Al3Pd2U (P6/mmm) | PBEsol+D3(BJ) (remark: not the ground state; doubtful: it includes the strain energy of another functional's geometry) | energy of formation: -0.45 eV/atom
Sc$_{6}$P$_{4}$SeS (No. 5) | PET-MAD-S 1.6 (machine-learned potential) | energy of formation: -1.84 eV/atom
InS (No. 221) | PBEsol | energy of formation: -0.23 eV/atom; vs lab value: InS (Pnnm): formation enthalpy = -33.6 kcal/mol, or -0.729 eV/atom (298 K, combustion calorimetry)
HfCr$_{2}$In (No. 123) | PET-OMat-S (machine-learned potential) (remark: not the ground state) | energy of formation: 0.25 eV/atom
LiCd$_{2}$AlSe$_{4}$ (No. 82) | HSE06 | energy of formation: -1.00 eV/atom
La$_{2}$V$_{2}$C$_{3}$ (No. 12) | LDA (remark: doubtful: it includes the strain energy of another functional's geometry) | energy of formation: -0.29 eV/atom
zinc-blende InSb (No. 216) | OFR2 | energy of formation: -0.18 eV/atom; vs lab value: formation enthalpy = -7.44 kcal/mol (298 K)
Sc$_{3}$PtAu$_{2}$ (No. 123) | PBEsol | energy of formation: -0.95 eV/atom
HfTe$_{5}$ (No. 63) | rVV10 | energy of formation: -0.36 eV/atom
Hg$_{2}$MgSTe$_{2}$ (No. 119) | PBEsol | energy of formation: -0.34 eV/atom
Ni$_{6}$Ga$_{2}$Al (No. 12) | PBEsol | energy of formation: -0.33 eV/atom
CsRb$_{3}$P$_{2}$F$_{10}$ (No. 25) | PBEsol | energy of formation: -2.55 eV/atom
Ba$_{2}$I$_{3}$Br (No. 164) | PET-MAD-S 1.6 (machine-learned potential) | energy of formation: -2.22 eV/atom
Ga$_{2}$Al$_{3}$N$_{3}$P$_{2}$ (No. 160) | PBEsol | energy of formation: -0.61 eV/atom
Pb3SSeSnTe2 (Pm), 20% unlike-species pairs, Pm ordering | HSE06 | energy of formation: -0.45 eV/atom
HfTaSnS6 (Cm) | r²SCAN+D3(BJ) (remark: doubtful: it includes the strain energy of another functional's geometry) | energy of formation: -1.21 eV/atom
NbRhCoCu (No. 216) | MACE-MPA-0 (machine-learned potential) | energy of formation: -0.16 eV/atom
Lu$_{6}$Se$_{5}$ (No. 12) | PBEsol | energy of formation: -1.45 eV/atom
K$_{2}$HgSe$_{2}$ (No. 12) | PET-OMat-S (machine-learned potential) | energy of formation: -0.87 eV/atom
NbMnPt$_{4}$Al$_{2}$ (No. 123) | PBEsol (remark: not the ground state) | energy of formation: -0.64 eV/atom
MgHg3Se2Te2 (Cmmm) | r2SCAN | energy of formation: -0.29 eV/atom
FeIr4 (C2/m) | PET-OMat-S (machine-learned potential) | energy of formation: -0.05 eV/atom
CaYLi$_{2}$Sn$_{2}$ (No. 164) | r2SCAN | energy of formation: -0.69 eV/atom
ZnInGeAs3 (Cm) | PBEsol | energy of formation: -0.13 eV/atom